Calculated properties

| Compound | Symmetry | Case | Functional | Remark | Result |
|---|---|---|---|---|---|
| CH3CH(CH3)CH2CH(CH3)CH3(ads) → CH3CH(CH3)CH2C(CH3)CH3(ads) + H(ads) on the Ru(10-15) surface | - | - | r2SCAN+rVV10//rev-vdW-DF2 | the same calculation in rev-vdW-DF2 missed its lab check | activation energy from the adsorbed reactant 0.67 eV; ETS − E(gas-phase reactant) -0.80 eV |
| ZnS | F-43m | cleavage on the (111) plane, with a stepped cut in a cell of 7.63 × 7.63 Å at 60° | r2SCAN+rVV10 on r2SCAN geometries | not checked against measurements; may be of another magnetic state; may depend on the slab's thickness | Griffith work of fracture after relaxation (both fracture surfaces together, lowest-energy structure identified by r2SCAN) 1.811 J m-2 |